According to HSE06 on r2SCAN geometries, an O atom (bonded to 2 In and 1 Ga; 3.26 Å from the defect) at interstitial H (charge -1; as H on metal; nearest metals In at 1.8 Å, Zn at 2.5 Å, Ga at 2.9 Å, In at 3.1 Å and Ga at 3.1 Å) in amorphous InGaZnO4 (cooled at 3 K/ps) (remark: such values missed their lab check; a learned potential made the glass; usually not the lowest form at this charge; includes a lasting rearrangement of the glass) has an oxygen-17 quadrupolar coupling C_Q of 5.24 MHz.
At the LAK on r2SCAN geometries level, an O atom (bonded to 3 Ga; 3.11 Å from the defect) at an O vacancy (charge +2; the missing O was bonded to 2 Ga and 1 Zn; nearest metals Zn at 1.9 Å, Ga at 1.9 Å, Ga at 3.0 Å, Zn at 3.3 Å and Ga at 3.5 Å) in amorphous GaZnO_x (Ga/Zn = 2/1) (remark: such values missed their lab check; a learned potential made the glass) shows an oxygen-17 quadrupolar coupling C_Q of 4.24 MHz.
According to r2SCAN with semicore states, an O atom (bonded to 3 Ga at 1.84 to 2.13 Å) in amorphous Ga2O3 (defect-free, quenched sample 5) (remark: such values missed their lab check; a learned potential made the glass) has an oxygen-17 quadrupolar coupling C_Q of 6.45 MHz.
According to r2SCAN, an O atom (bonded to 2 Ga and 1 Zn; 1.96 Å from the defect) at interstitial H (charge -1; as a hydroxyl; nearest metals Zn at 2.6 Å, Zn at 2.7 Å, Ga at 2.7 Å, In at 2.8 Å and Ga at 2.9 Å) in amorphous In-Ga-Zn oxide (In:Ga:Zn = 1:3:2) (remark: such values missed their lab check; a learned potential made the glass; metals trap two of the electrons, and in HSE06 such forms are almost never as stable as charge +1) has an oxygen-17 quadrupolar coupling C_Q of 5.20 MHz and a quadrupolar asymmetry of 0.46.
According to r2SCAN with semicore states, an O atom (bonded to 3 In and 2 Zn at 2.11 to 2.39 Å) in amorphous In-Zn oxide (In:Zn = 2:1) (defect-free, quenched sample 4) (remark: such values missed their lab check; a learned potential made the glass) has an oxygen-17 quadrupolar coupling C_Q of 1.86 MHz.
According to LAK on r2SCAN geometries, an O atom (bonded to 2 In and 2 Zn at 2.08 to 2.36 Å) in amorphous In-Zn oxide (In:Zn = 5:1) (defect-free, quenched sample 3) (remark: such values missed their lab check; a learned potential made the glass) has an oxygen-17 quadrupolar coupling C_Q of -2.64 MHz.
According to HSE06 on r2SCAN geometries, an O atom (bonded to 4 In; 3.66 Å from the defect) at interstitial H (charge +1; as a hydroxyl; nearest metals In at 2.4 Å, In at 2.4 Å, In at 2.8 Å, In at 2.9 Å and In at 2.9 Å) in amorphous In-Ga oxide (In:Ga = 3:1) (remark: such values missed their lab check; a learned potential made the glass; the sign means little, as η is near 1) has an oxygen-17 quadrupolar coupling C_Q of -1.81 MHz.
At the r2SCAN level, an O atom (bonded to 1 In and 3 Zn; 2.82 Å from the defect) at an O vacancy holding one H (charge +1; as H on metal; the missing O was bonded to 1 Ga and 3 Zn; nearest metals Zn at 1.6 Å, Ga at 2.3 Å, Zn at 2.5 Å, Ga at 3.0 Å and Zn at 3.2 Å) in amorphous phase of In-Ga-Zn-O with 1:3:6 cation stoichiometry (remark: such values missed their lab check; a learned potential made the glass) shows an oxygen-17 quadrupolar coupling C_Q of -2.47 MHz and a quadrupolar asymmetry of 0.55.
At the LAK on r2SCAN geometries level, an O atom (bonded to 2 Ga and 2 Zn; 2.72 Å from the defect) at interstitial H (charge +1; as a hydroxyl; nearest metals Zn at 2.4 Å, Ga at 2.5 Å, In at 2.7 Å, Zn at 2.8 Å and Zn at 2.9 Å) in amorphous phase of In-Ga-Zn-O with 1:2:1 cation stoichiometry (remark: such values missed their lab check; a learned potential made the glass) shows an oxygen-17 quadrupolar coupling C_Q of 2.22 MHz.
According to r2SCAN, an O atom (bonded to 2 Ga and 1 Zn; 2.68 Å from the defect) at an O vacancy holding two H (charge 0; as two H on metals; the missing O was bonded to 3 Ga; nearest metals Ga at 1.7 Å, Ga at 1.9 Å, Ga at 2.3 Å, Ga at 3.3 Å and Ga at 3.4 Å) in amorphous GaZnO_x (Ga/Zn = 5/1) (remark: such values missed their lab check; a learned potential made the glass) has an oxygen-17 quadrupolar coupling C_Q of 5.52 MHz and a quadrupolar asymmetry of 0.50.
According to LAK on r2SCAN geometries, an O atom (bonded to 3 Ga at 1.80 to 2.18 Å) in amorphous phase of In-Ga-Zn-O with 1:4:1 cation stoichiometry (defect-free, quenched sample 7) (remark: such values missed their lab check; a learned potential made the glass) has an oxygen-17 quadrupolar coupling C_Q of 5.02 MHz.
At the LAK on r2SCAN geometries level, an O atom (bonded to 1 In, 1 Ga and 2 Zn; 2.80 Å from the defect) at interstitial H (charge +1; as a hydroxyl; nearest metals Ga at 2.4 Å, Zn at 2.4 Å, Zn at 2.6 Å, In at 2.6 Å and In at 2.7 Å) in amorphous phase of In-Ga-Zn-O with 3:2:1 cation stoichiometry (remark: such values missed their lab check; a learned potential made the glass) shows an oxygen-17 quadrupolar coupling C_Q of -2.01 MHz.
At the HSE06 on r2SCAN geometries level, an O atom (bonded to 2 In and 1 Ga; 2.98 Å from the defect) at an O vacancy holding one H (charge +1; as H on metal; the missing O was bonded to 3 In and 1 Zn; nearest metals Zn at 1.9 Å, In at 2.1 Å, In at 2.2 Å, In at 2.8 Å and Zn at 3.0 Å) in amorphous phase of In-Ga-Zn-O with 5:1:3 cation stoichiometry (remark: such values missed their lab check; a learned potential made the glass) shows an oxygen-17 quadrupolar coupling C_Q of 6.31 MHz.
At the LAK on r2SCAN geometries level, an O atom (bonded to 4 In at 2.11 to 2.22 Å) in amorphous In-Ga oxide (In:Ga = 2:1) (defect-free, quenched sample 5) (remark: such values missed their lab check; a learned potential made the glass) shows an oxygen-17 quadrupolar coupling C_Q of -1.23 MHz.
According to LAK on r2SCAN geometries, an O atom (bonded to 4 Zn; 2.93 Å from the defect) at interstitial H (charge -1; as a hydroxyl; nearest metals Zn at 2.4 Å, Zn at 2.5 Å, Zn at 2.5 Å, Zn at 2.8 Å and Zn at 3.1 Å) in amorphous GaZnO_x (Ga/Zn = 1/5) (remark: such values missed their lab check; a learned potential made the glass; it may ionize in a larger cell; metals trap two of the electrons, and in HSE06 such forms are almost never as stable as charge +1) has an oxygen-17 quadrupolar coupling C_Q of 2.14 MHz.
At the r2SCAN level, an O atom (bonded to 2 In and 2 Ga; 2.89 Å from the defect) at interstitial H (charge +1; as a hydroxyl; nearest metals Ga at 2.4 Å, Ga at 2.5 Å, In at 2.7 Å, Ga at 2.9 Å and Ga at 3.0 Å) in amorphous phase of In-Ga-Zn-O with 2:3:1 cation stoichiometry (remark: such values missed their lab check; a learned potential made the glass) shows an oxygen-17 quadrupolar coupling C_Q of 3.14 MHz and a quadrupolar asymmetry of 0.35.
According to LAK on r2SCAN geometries, an O atom (bonded to 1 Ga and 3 Zn at 1.94 to 2.13 Å) in amorphous phase of In-Ga-Zn-O with 1:1:2 cation stoichiometry (defect-free, quenched sample 8) (remark: such values missed their lab check; a learned potential made the glass) has an oxygen-17 quadrupolar coupling C_Q of -2.74 MHz.
At the r2SCAN level, an O atom (bonded to 3 Zn; 3.44 Å from the defect) at interstitial H (charge -1; as a hydroxyl; nearest metals Zn at 2.4 Å, Ga at 2.6 Å, Zn at 2.6 Å, Ga at 2.6 Å and Zn at 3.0 Å) in amorphous GaZnO_x (Ga/Zn = 1/2) (remark: such values missed their lab check; a learned potential made the glass; metals trap two of the electrons, and in HSE06 such forms are almost never as stable as charge +1) shows an oxygen-17 quadrupolar coupling C_Q of 4.82 MHz and a quadrupolar asymmetry of 0.45.
According to LAK on r2SCAN geometries, an O atom (bonded to 2 In and 2 Zn; 3.29 Å from the defect) at interstitial H (charge -1; as H on metal; nearest metals Zn at 1.6 Å, Zn at 1.7 Å, In at 3.3 Å, Zn at 3.5 Å and In at 3.6 Å) in amorphous InZnO_x (In/Zn = 1/1) (remark: such values missed their lab check; a learned potential made the glass; usually not the lowest form at this charge) has an oxygen-17 quadrupolar coupling C_Q of 2.72 MHz.
According to HSE06 on r2SCAN geometries, an O atom (bonded to 2 In and 1 Ga; 3.23 Å from the defect) at an O vacancy with one H 3.6 Å away (charge -1; as H on metal; the missing O was bonded to 3 In; the metals nearest to the vacant site are Ga at 1.7 Å, In at 1.7 Å, In at 2.3 Å, In at 3.1 Å and In at 3.1 Å) in amorphous phase of In-Ga-Zn-O with 3:1:1 cation stoichiometry (remark: such values missed their lab check; a learned potential made the glass; it may ionize in a larger cell; metals trap two of the electrons, and in HSE06 such forms are almost never as stable as charge +1) has an oxygen-17 quadrupolar coupling C_Q of 6.15 MHz.
At the LAK on r2SCAN geometries level, an O atom (bonded to 3 In and 1 Zn; 3.56 Å from the defect) at an O vacancy with one H 3.6 Å away (charge -1; as H on metal; the missing O was bonded to 2 In, 1 Ga and 1 Zn; the metals nearest to the vacant site are Zn at 1.8 Å, In at 1.8 Å, Zn at 2.5 Å, In at 2.7 Å and In at 3.5 Å) in amorphous phase of In-Ga-Zn-O with 4:1:1 cation stoichiometry (remark: such values missed their lab check; a learned potential made the glass; it may ionize in a larger cell; metals trap two of the electrons, and in HSE06 such forms are almost never as stable as charge +1) shows an oxygen-17 quadrupolar coupling C_Q of 2.76 MHz.
At the LAK on r2SCAN geometries level, an O atom (bonded to 3 Ga at 1.87 to 2.09 Å) in amorphous InGaO_x (In/Ga = 1/2) (defect-free, quenched sample 4) (remark: such values missed their lab check; a learned potential made the glass) shows an oxygen-17 quadrupolar coupling C_Q of 3.48 MHz.
At the HSE06 on r2SCAN geometries level, an O atom (bonded to 4 In; 2.52 Å from the defect) at an O vacancy holding one H (charge -1; as H on metal; the missing O was bonded to 4 In; nearest metals In at 2.0 Å, In at 2.1 Å, In at 2.3 Å, In at 2.4 Å and In at 3.8 Å) in amorphous InGaO_x (In/Ga = 1/1) (remark: such values missed their lab check; a learned potential made the glass; it may ionize in a larger cell; metals trap two of the electrons, and in HSE06 such forms are almost never as stable as charge +1) shows an oxygen-17 quadrupolar coupling C_Q of -3.29 MHz.
According to r2SCAN, an O atom (bonded to 2 In and 1 Zn; 3.45 Å from the defect) at an O vacancy (charge 0; the missing O was bonded to 1 In, 1 Ga and 1 Zn; nearest metals Ga at 1.6 Å, In at 1.6 Å, Zn at 2.0 Å, In at 3.3 Å and Zn at 3.4 Å) in amorphous In-Ga-Zn oxide (In:Ga:Zn = 2:1:2) (remark: such values missed their lab check; a learned potential made the glass; the sign means little, as η is near 1) has an oxygen-17 quadrupolar coupling C_Q of -3.16 MHz and a quadrupolar asymmetry of 0.96.
At the LAK on r2SCAN geometries level, an O atom (bonded to 4 In at 2.11 to 2.26 Å) (the lower in coupling of 2 such) in amorphous In2O3 (defect-free, quenched sample 6) (remark: such values missed their lab check; a learned potential made the glass) shows an oxygen-17 quadrupolar coupling C_Q of -1.65 MHz.
At the r2SCAN with semicore states level, an O atom (bonded to 1 In, 1 Ga and 2 Zn at 1.87 to 2.21 Å) in amorphous phase of In-Ga-Zn-O with 2:1:3 cation stoichiometry (defect-free, quenched sample 4) (remark: such values missed their lab check; a learned potential made the glass) shows an oxygen-17 quadrupolar coupling C_Q of -2.34 MHz.
According to r2SCAN, an O atom (bonded to 1 In and 2 Ga; 3.51 Å from the defect) at interstitial H (charge -1; as H on metal; nearest metals Ga at 1.6 Å, Ga at 2.9 Å, In at 3.4 Å, In at 3.4 Å and Ga at 3.5 Å) in amorphous InGaO_x (In/Ga = 1/5) (remark: such values missed their lab check; a learned potential made the glass; usually not the lowest form at this charge) has an oxygen-17 quadrupolar coupling C_Q of 5.32 MHz and a quadrupolar asymmetry of 0.30.
At the r2SCAN level, an O atom (bonded to 1 In and 3 Zn; 3.47 Å from the defect) at an O vacancy (charge 0; the missing O was bonded to 1 In and 3 Zn; nearest metals Zn at 1.7 Å, Zn at 1.8 Å, In at 2.2 Å, Zn at 2.7 Å and In at 3.0 Å) in amorphous InZnO_x (In/Zn = 1/2) (remark: such values missed their lab check; a learned potential made the glass; it may ionize in a larger cell; includes a lasting rearrangement of the glass) shows an oxygen-17 quadrupolar coupling C_Q of -1.05 MHz and a quadrupolar asymmetry of 0.35.
According to r2SCAN, an O atom (bonded to 1 Ga and 2 Zn; 3.44 Å from the defect) at an O vacancy with one H 3.9 Å away (charge -1; as H on metal; the missing O was bonded to 3 Ga; the metals nearest to the vacant site are Ga at 1.3 Å, Ga at 1.5 Å, Zn at 1.8 Å, Zn at 3.2 Å and Zn at 3.3 Å) in amorphous Ga-Zn oxide (Ga:Zn = 1:1) (remark: such values missed their lab check; a learned potential made the glass; metals trap two of the electrons) has an oxygen-17 quadrupolar coupling C_Q of 5.06 MHz and a quadrupolar asymmetry of 0.58.
According to LAK on r2SCAN geometries, an O atom (bonded to 3 In and 1 Ga; 2.65 Å from the defect) at interstitial H (charge -1; as H on metal; nearest metals Zn at 1.9 Å, Ga at 2.0 Å, In at 2.1 Å, In at 3.1 Å and In at 3.1 Å) in amorphous In-Ga-Zn oxide (In:Ga:Zn = 10:1:1) (remark: such values missed their lab check; a learned potential made the glass; usually not the lowest form at this charge) has an oxygen-17 quadrupolar coupling C_Q of 1.99 MHz.